Calculated properties

Experimentally, InAgSe2 (I-42d) has a formation enthalpy of -241.8 kJ/mol. We ran r2SCAN+rVV10 on tetragonal InAgSe2 and found that its heat of formation is -0.50 eV/atom.
We ran DFT (r2SCAN) on Pd3LiO4 in Pmmm, No. 47 and found that its heat of formation is -0.91 eV/atom.
We ran hybrid DFT (HSE06) on V7NbAlGd7O32 in Cm, No. 8 and found that its heat of formation is -3.02 eV/atom.
We ran DFT (r2SCAN) on SnHfB in P-3m1, No. 164 and found that its heat of formation is -0.56 eV/atom.
When CdSrGeS4 in Ama2, No. 40 is calculated with r2SCAN+rVV10, the heat of formation is -1.18 eV/atom.
When WBa3N4 in Pbca, No. 61 is calculated with DFT (r2SCAN), the heat of formation is -1.14 eV/atom.
When Sb2As2OSe2S3 in P-1 is calculated with r2SCAN+D4, the heat of formation is -0.39 eV/atom.
When AlIn2PtPd4 in Pbam, No. 55 is calculated with r2SCAN+rVV10, the heat of formation is -0.68 eV/atom.
We ran DFT (r2SCAN) on ReScMgN4 in Imma, No. 74 and found that its heat of formation is -0.93 eV/atom.
When In3Sc5Mg4S16 in R-3m, No. 166 is calculated with r2SCAN+rVV10, the heat of formation is -1.69 eV/atom.
When Hg2P2Se6 in C2/c, No. 15 is calculated with r2SCAN+U+rVV10, the heat of formation is -0.16 eV/atom.
We ran DFT (r2SCAN) on HfCuKS3 in P21/m, No. 11 and found that its heat of formation is -1.47 eV/atom.
We ran r2SCAN+U+rVV10 on ScNi2NaO6 in C2/m, No. 12 and found that its heat of formation is -1.65 eV/atom.
We ran DFT (r2SCAN) on CdZnF4 in I41/a and found that its heat of formation is -2.52 eV/atom.
We ran r2SCAN+rVV10 on Hf3Te in P4/nmm, No. 129 and found that its heat of formation is -0.39 eV/atom.
When Sc3GeSi4 in Amm2 is calculated with DFT (r2SCAN), the heat of formation is -0.61 eV/atom.